DFT results

compound; space group; theory; clamped-ion permittivity ε∞ computed with the r2SCAN functional
Li2HF; Pmc21, orthorhombic; DFT-r2SCAN; 2.28
tellurium(IV) chloride; Pna21, orthorhombic; DFT-r2SCAN; 4.06
Nb3Na2KO9; P3c1, trigonal; DFT-r2SCAN; 4.90
copper aluminium ditelluride; I-42d, tetragonal; DFT-r2SCAN; 8.59
TaLaF8; P-42m, tetragonal; DFT-r2SCAN; 2.76
AgTlTeO3; Iba2, orthorhombic; DFT-r2SCAN; 5.42